Computed values

periclase (magnesium monoxide), Al_i defect, at the lowest point of the migration energy curve / PBEsol (remark: not checked against measurements) / minimum eigenvalue of the elastic dipole tensor P(q = +1), electron chemical potential at the VBM (positive for a defect that expands the host): 23.6 eV / elastic dipole P_mid (intermediate eigenvalue, positive for outward expansion of the crystal), charge +1, EF = VBM: 23.6 eV / highest principal component of the elastic dipole tensor, P_max (charge state +1, Fermi level at the valence band maximum, positive for expansion of the host): 40.7 eV
atomic N on the F-terminated Si(111) surface, with every outermost Si atom capped by one F, 0.87/nm² coverage / r2SCAN+rVV10 (remark: an idealized termination; some Bader basins are ill defined) / net QTAIM charge of the adsorbate: -2.40 e
[Ce(C6H15NO3)(H2O)5]³⁺ in aqueous solution, capped square antiprismatic, doublet, ligand bound by 3 alcohol OH and 1 amine N, protonated at coordinated alcohol O ×3; ligand, in any protonation state: triethanolamine / B3LYP-D4/C-PCM with no outer waters / highest vibrational wavenumber in the harmonic approximation: 3846 cm-1
antipolar orthorhombic (Pbca) Hf0.5Zr0.5O2 with Ga on 12.5% of the cation sites and compensating vacancies on 3.12% of the O sites, clamped to the polar phase's (111) plane at +2% biaxial strain, in its own lowest orientation, one quasi-random Hf14Zr14Ga4O62 cell / LDA (remark: not checked against measurements) / shortest pseudocubic lattice parameter: 4.987 angstrom / length of the middle pseudocubic axis: 5.044 angstrom / maximum pseudocubic lattice parameter: 5.221 angstrom
transition state of the gas-phase silylation MoO2(acac)2 + SiH2Cl2 → MoO2(SiHCl2)(acac) + Hacac, singlet path; Hacac: acetylacetone (enol), acac: acetylacetonate / ωB97X-D3(BJ) / r(H–O) for the bond being formed: 1.02 angstrom / Mayer bond order between the bond-forming H and O atoms: 0.78
w-aluminium nitride, As_Al defect, net spin moment: 0 μB for charge +2, 1 μB for charge +1 / HISS (remark: one charge is never the lowest (negative U); such barriers missed their lab check, and real ones can be far lower) / Marcus barrier for electron capture in charge state +2: 0.05 eV / classical hole capture barrier at charge +1 from the configuration coordinate diagram: 0.83 eV / activation barrier for capture of a hole at charge +1, Marcus model: 0.92 eV
decomposition Si3H8* → SiH3SiH2* + SiH3* at 0.6 iPr-dad nm⁻² precoverage on Ni/Si-terminated NiSi(111), 1.54 nm² cell, iPr-dad: 1,4-diisopropyl-1,4-diazabutadiene / harmonic transition-state theory on optB88-vdW//rev-vdW-DF2 (remark: the same calculation in rev-vdW-DF2 missed its lab check on clean surfaces' barriers; a lower path, on which other bonds change too, may exist) / log10 of the reverse rate constant in s⁻¹ at 300 °C, per site at unit coverages: -7.6 / base-10 logarithm of the reaction probability per incident gas molecule at 300 °C, if not blocked by the layer: -5.3
amorphous In-Ga-Zn oxide (In:Ga:Zn = 4:1:1), O atom (bonded to 2 In and 1 Ga; 2.33 Å from the defect) at interstitial H (charge +1; as a hydroxyl; nearest metals Ga at 2.3 Å, Ga at 2.6 Å, In at 2.7 Å, Zn at 3.2 Å and In at 3.2 Å) / HSE06 on r2SCAN geometries (remark: such values missed their lab check; a learned potential made the glass) / ¹⁷O QCC (C_Q): 4.14 MHz
β-phase Si3N4 (10-10) surface functionalized with NH2 at 4.5 groups/nm² and NH at 4.5 groups/nm², etch step (*N)2SiF2 + H2O(g) → (*N)SiF2(OH) + *NH (H2O breaking the Si-N back bond; once the site has reacted with 1 HF), 1.32 nm² supercell / transition-state theory on HSE06-D3(BJ)//r2SCAN+rVV10 (remark: r2SCAN+rVV10 missed its lab check on barriers; a lower path may exist) / log10 reaction rate (s⁻¹ per free site, from gas, 1 Torr, 250 °C): -11.3 / log10 reaction rate (s⁻¹ per free site, from gas, 1 Torr, 600 °C): -6.0 / log10 of the forward rate constant (s⁻¹) at 25 °C, starting from the adsorbed reactant: -21.5 / log10 of the forward rate constant (s⁻¹) at 250 °C, starting from the adsorbed reactant: -7.3 / log10 of the forward rate constant (s⁻¹) at 600 °C, starting from the adsorbed reactant: 0.2
CaF2 (Fm-3m), Mg migration by the vacancy mechanism, path: the lowest for long-range travel, on Ca's site, paired with a vacancy of Ca, charge -2 / r2SCAN (remark: not checked against measurements) / lowest principal component of the activation elastic dipole tensor, transition state minus the orientation average of the ground state (positive if the crystal expands): -2.2 eV / ΔP2 (ΔP1 ≤ ΔP2 ≤ ΔP3), principal values of the saddle-point elastic dipole minus the orientation-averaged ground-state dipole, positive = expansive: 8.2 eV / maximum eigenvalue of the elastic dipole difference P_saddle − ⟨Pgs⟩, with ⟨ ⟩ the average over orientations (positive = expansive): 14.1 eV
bare anatase TiO2(101), reaction Sn(NMe2)4 → Sn(NMe2)3* + NMe2* (dissociative adsorption), 1.16 nm² cell / HSE06-D3(BJ)//r2SCAN+rVV10 (remark: not checked against measurements) / reactant adsorption energy (negative if bound): -2.53 eV / energy change on forming the product from the separated reactants: -2.59 eV / ΔE_rxn relative to the separated reactants, best site found: -2.94 eV
substitutional Y_Hf defect at the (010) 180° domain wall of Pca2_1 HfO2, tetragonal pattern kept, polar layers in register, +1% biaxial strain transverse to the polar axis, charge -1, defect at (0, 0, 0) (non-polar parent cell), 1 defect per 53 Å² of wall / r2SCAN on r2SCAN+rVV10 geometries (remark: not checked against measurements; uncorrected for its images' field, which can attract the wall) / defect binding energy at the domain wall, where positive values favor binding: 0.015 eV / defect energy offset between the two domains, magnitude: 0.000 eV
HfZrO4 (Pc), La on Hf's site next to interstitial H, polar orthorhombic phase, Hf and Zr in alternate (001) planes, charge +1, spin 1/2, about C1 symmetry, nucleus: Zr with 7 O at 2.02 to 2.30 Å, 4.01 Å from the atom with the most spin / PBEsol on HSE06 geometries (remark: a lower, rearranged state exists; the isotropic part is numerically unsure by about 3 MHz; the isotropic part lacks core polarization) / ⁹¹Zr isotropic hyperfine coupling constant: -8.92 MHz
wurtzite zinc monoxide, Sb_Zn defect, defect charge +2, spin moment 1 μB, n_def = 1×10²⁰ cm⁻³, scattering by free carriers excluded, direction-averaged / HSE06 (partly with r2SCAN force constants) + T-matrix and Boltzmann transport (remark: the same calculation in r2SCAN missed its lab check on dopants that give free carriers; the defect's scattering is probably a little low; leaves out scattering by the defect's spin or reorientation) / κ_lat(200 K): 25.6 W m⁻¹ K⁻¹ / κ_lat(400 K): 16.6 W m⁻¹ K⁻¹ / κ_lat(600 K): 12.1 W m⁻¹ K⁻¹
α-quartz SiO2(0001) with 9.7 geminal silanols per nm², then modified (OH replaced by Cl: 9.7 per nm²), recoil ejection of OSiCl3 from the surface, kick along the outward normal to the group OSiCl3 as a whole, which has 1 O-Si bond to the surface and whose O lies 2.95 Å below the highest atom, 1.44 nm² cell at 0 K, one trajectory after a recoil of 21.11 eV / r2SCAN molecular dynamics / force on the OSiCl3 group directed back towards the surface at 9.9 fs: 4.99 eV/Å / force on the OSiCl3 group directed back towards the surface at 20.25 fs: 6.01 eV/Å / force on the OSiCl3 group directed back towards the surface at 32.58 fs: 7.42 eV/Å / force on the OSiCl3 group directed back towards the surface at 45.79 fs: 6.34 eV/Å / force on the OSiCl3 group directed back towards the surface at 63.01 fs: 2.07 eV/Å / force on the OSiCl3 group directed back towards the surface at 82.93 fs: 2.95 eV/Å
a-In–Ga–Zn–O with cation ratio In:Ga:Zn = 3:1:1, In atom (bonded to 4 O; to 6 O without the defect; 2.28 Å from the defect) at an O vacancy holding one H (charge +1; as H on metal; the missing O was bonded to 2 In, 1 Ga and 1 Zn; nearest metals Ga at 1.7 Å, In at 2.2 Å, In at 2.3 Å, Zn at 2.7 Å and Ga at 3.2 Å) / HSE06 on r2SCAN geometries (remark: such values missed their lab check, which had only other elements; a learned potential made the glass; includes a lasting rearrangement of the glass; the sign means little, as η is near 1) / indium-115 quadrupolar coupling C_Q: 294 MHz